At the G₀W₀@r²SCAN, with the vacuum from r²SCAN level, the (0001) surface plane of Ba8Ti3Nb4O24 [P-3m1] (remark: the crystal distorts in a learned potential) shows an ionisation energy by G0W0 at the most stable face of 5.60 eV and an electron affinity by G0W0 at the most stable face of 1.93 eV.